rhodium aluminide (space group Pm$\bar{3}$m, No. 221), dissolved Zr, rich limits set by the pure elements or spontaneous vacancies, ignoring other compounds
functional: RPBE on r2SCAN geometries
remark: the same calculation in r2SCAN missed its lab check
Rh-rich equilibrium activation enthalpy of diffusion via V_Al, with its most stable site as the zero of energy: 2.07 eV
Al-rich equilibrium activation enthalpy of diffusion via V_Al, with its most stable site as the zero of energy: 3.66 eV